Simulation summary

Compound	System	Functional	Remark	Initial-state term of ΔE_B(B 1s) (defective minus perfect crystal) [eV]
hexagonal boron nitride	B–Si complex (B_N–Si_B), at the measured lattice, charge +1, atom: B with 2 B at 1.57 Å and 1 Si at 1.85 Å, part of the defect	r²SCAN ΔSCF	such values missed their lab check, which had only other elements	-1.63